Calculated properties

crystal  space group  method  calculated smallest direct gap [eV]
TiSi2O6  C222, no. 21  DFT (PBEsol)  4.295